DFT results

Q: What does DFT (PBEsol) give for the band of the rock of CH3 bonded to N (the 3rd highest in wavenumber of 4 such; one mode per cell) at the reacting site after the step SiMe3(NMe2) → SiMe3* + NMe2* on clean Mo(110) surface (1.1 nm² cell) (remark: not checked against measurements; the product may have lower forms)?
A: The IR intensity per cell with the field normal to the surface is 0.0 km/mol.

Task: estimate the DFT (PBEsol) result for the band of the Ga-O stretch of O bonded to Ga and Si (mixed with the Si-O stretch of O bonded to Ga and Si; one mode per cell) at the reacting site before the step O-H* + O-SiH3* → (O)2SiH2* + H2 (earlier: SiH3(NiPr2) binds at O-H and loses NiPr2 as HNiPr2) on amorphous InGaZnO4 with 6.9 OH per nm² (1.2 nm² cell) (remark: not checked against measurements; one small patch, and a learned potential made the glass; rough, from few k-points).
Answer: in-plane infrared intensity I<sub>x</sub> + I<sub>y</sub> per cell 17 km/mol

Q: What does rev-vdW-DF2 give for the band of the Ge-H stretch of GeH bonded to three Si (one mode per cell) at the reacting site after the step O-H* + MoO2Cl2 → O-MoO2Cl* + HCl on Si<sub>0.5</sub>Ge<sub>0.5</sub>(100) with OH bonded to each dimer's Si and H bonded to its Ge, alternating from side to side along the dimer row (1.2 nm² cell) (remark: not checked against measurements; one random arrangement of the alloy; the product may have lower forms)?
A: The IR intensity per cell with the field normal to the surface is 10 km/mol.

Q: What does r2SCAN+rVV10 give for the band of the rock of SiH3 bonded to Si (mixed with the motion of the slab's own bonds; 2 modes per cell) at the reacting site after the step SiH4(g) → SiH3* + H* (at two bonded surface atoms (bare Si and bare Si)) on otherwise H-covered Si(110) (1.3 nm² cell) (remark: not checked against measurements; the product may have lower forms)?
A: The IR intensity per cell with the field normal to the surface is 0.9 km/mol.

Q: What does DFT (PBEsol) give for the band of the skeletal bend at N bonded to two C, Hf and Mg (mixed with the Hf-N stretch of N bonded to two C, Hf and Mg; one mode per cell) at the reacting site after the step Mg-O-H* + Hf(NMe2)4 → Mg-O-Hf(NMe2)3* + HNMe2 (earlier: MgCp2 binds at O-H and loses Cp as CpH, then H2O replaces the grafted group's Cp with OH, releasing CpH) on SiO<sub>2</sub>(101) (α-cristobalite, 4.9 single silanols/nm²) (1.6 nm² cell) (remark: not checked against measurements; the product may have lower forms; rough, from few k-points)?
A: The in-plane infrared intensity I<sub>x</sub> + I<sub>y</sub> per cell is 3.0 km/mol.

Task: estimate the r2SCAN+rVV10 result for the band of the wag of H bonded to Hf and Si (mixed with the bend of SiH bonded to Hf and two O; bend of OH bonded to two Hf; the higher in wavenumber of 2 such; one mode per cell) at the reacting site after the step O-H* + SiH3(NSi2H6) → O-SiH3* + disilazane on hydroxylated m-HfO<sub>2</sub>(-111) surface (OH coverage: 2.3 nm⁻² terminal, 2.3 nm⁻² bridging) (1.3 nm² cell) (remark: not checked against measurements; the product may have lower forms).
Answer: IR intensity per cell with the field normal to the surface 0.1 km/mol

Task: estimate the r2SCAN+rVV10 result for the band of the antisymmetric Cu-N stretch of N bonded to two C and two Cu (mixed with the skeletal bend at N bonded to two C and two Cu; one mode per cell) at the reacting site after the step SiMe3(NMe2) → SiMe3* + NMe2* on bare Cu(100) (1.0 nm² cell) (remark: not checked against measurements; the product may have lower forms).
Answer: IR intensity per cell with the field normal to the surface 0.0 km/mol

Task: estimate the r2SCAN+rVV10 result for the band of the bend of OH bonded to two Al and Ru (the lower in wavenumber of 2 such; one mode per cell) at the reacting site after the step Ru(chd)(CO)3 → Ru(chd)(CO)2* + CO (chd = 1,3-cyclohexadiene) on hydroxylated α-Al<sub>2</sub>O<sub>3</sub>(0001) (15.3 bridging OH/nm²) (1.4 nm² cell) (remark: not checked against measurements; the product may have lower forms).
Answer: IR intensity per cell with the field normal to the surface 0.4 km/mol

Task: estimate the DFT (PBEsol) result for the band of the C-O stretch of O bonded to C and W (one mode per cell) at the reacting site after the step Mo(CO)6 → Mo(CO)5* + CO* on clean W(110) surface (1.1 nm² cell) (remark: not checked against measurements; the product may have lower forms).
Answer: IR intensity per cell with the field normal to the surface 4.1 km/mol

Q: What does r2SCAN+rVV10 give for the band of the antisymmetric C-H stretch of CH3 bonded to three Rh (2 modes per cell) at the reacting site after the step InMe3 → InMe2* + Me* on clean Rh(111) surface (1.0 nm² cell) (remark: not checked against measurements; the product may have lower forms)?
A: The IR intensity per cell with the field normal to the surface is 0.0 km/mol.

Task: estimate the DFT (PBEsol) result for the band of the bend of OH bonded to Al (mixed with the Al-O stretch of OH bonded to Al; 4 modes per cell) at the reacting site before the step O-H* + MoO2Cl2 → O-MoO2Cl* + HCl on AlN(10-10) slab with a single H adsorbed on every top-layer N and a single OH on every top-layer Al (0.9 nm² cell) (remark: not checked against measurements; rough, from few k-points).
Answer: in-plane infrared intensity I<sub>x</sub> + I<sub>y</sub> per cell 470 km/mol

Q: What does rev-vdW-DF2 give for the band of the symmetric Ti-F stretch of F bonded to three Ti (mixed with the motion of the slab's own bonds; the lower in wavenumber of 2 such; 11 modes per cell) on TiN(111), with a full layer of F in the places of the next N (0.9 nm² cell) (remark: not checked against measurements; an idealized termination; less sure, as it couples to atoms that were held)?
A: The IR intensity per cell with the field normal to the surface is 0.0 km/mol.

Q: What does DFT (PBEsol) give for the band of the rock of NH2 bonded to Si (3 modes per cell) at the reacting site before the step N-H* + Mo(NtBu)2(NMe2)2 → N-Mo(NtBu)2(NMe2)* + HNMe2 on β-Si3N4(0001) with 6.0 NH2 and 6.0 NH per nm² (1.5 nm² cell) (remark: not checked against measurements; rough, from few k-points)?
A: The in-plane infrared intensity I<sub>x</sub> + I<sub>y</sub> per cell is 370 km/mol.

Task: estimate the DFT (PBEsol) result for the band of the antisymmetric Si-C stretch of CH3 bonded to Si (mixed with the rock of CH3 bonded to Si; 2 modes per cell) at the reacting site after the step O-H* + SiMe3(NMe2) → O-SiMe3* + HNMe2 on hydroxylated (0001) surface of wurtzite ZnO with 5.6 bridging OH groups per nm² (1.1 nm² cell) (remark: not checked against measurements; the slab has an unscreened polarization field; the product may have lower forms).
Answer: IR intensity per cell with the field normal to the surface 0.1 km/mol

Q: What does r2SCAN+rVV10 give for the band of the O-H stretch of OH bonded to Ge (4 modes per cell) on 2×1-reconstructed (100) face of germanium with each row consisting of identically oriented OH–Ge–Ge–H dimers (1.3 nm² cell) (remark: not checked against measurements)?
A: The IR intensity per cell with the field normal to the surface is 65 km/mol.

Q: What does r2SCAN+rVV10 give for the band of the antisymmetric C-H stretch of CH2 bonded to two C (2 modes per cell) at the reacting site after the step Ru(EtCp)2 → C14H17Ru* + H* (Ru(EtCp)2 dissociates at a C-H bond of an ethyl's CH3) on clean Ir(111) surface (1.0 nm² cell) (remark: not checked against measurements; the product may have lower forms)?
A: The IR intensity per cell with the field normal to the surface is 3.4 km/mol.

Q: What does r2SCAN+rVV10 give for the band of the rock of SH2 bonded to Zn (the lower in wavenumber of 2 such; 2 modes per cell) at the reacting site after the step S-H* + MoO2Cl2 → S-MoO2Cl* + HCl on H<sub>2</sub>S-covered zinc-blende ZnS(110) (one molecule per topmost Zn, degree of dissociation into SH and H equal to 1/3) (1.2 nm² cell) (remark: not checked against measurements; the product may have lower forms)?
A: The IR intensity per cell with the field normal to the surface is 0.3 km/mol.

Q: What does r2SCAN+rVV10 give for the band of the P-H stretch of PH bonded to Ga, In and P (one mode per cell) at the reacting site before the step Zn(CH3)2(g) + H* → ZnCH3* + CH4(g) (at a surface P atom; with one H on each dimer) on H-covered (2×2)-In<sub>0.5</sub>Ga<sub>0.5</sub>P(001) (1.3 nm² cell) (remark: not checked against measurements)?
A: The IR intensity per cell with the field normal to the surface is 1.8 km/mol.

Q: What does r2SCAN+rVV10 give for the band of the symmetric Ru-O stretch of OH bonded to three Ru (one mode per cell) at the reacting site after the step H2O → OH* + H* (H2O dissociates at a bond to H) on bare Ru(0001) (1.0 nm² cell) (remark: not checked against measurements; the product may have lower forms)?
A: The IR intensity per cell with the field normal to the surface is 2.2 km/mol.